Computed values

- metathesis reaction GaH2F + SiH4 → GaH3 + SiH3F in the gas phase: ωB97X-D3(BJ) activation entropy at 298 K and 1 bar (from separated reactants, singlet path) -136.7 J/(mol K), zero-point contribution to the activation enthalpy (from separated reactants, singlet path) 9.3 kJ/mol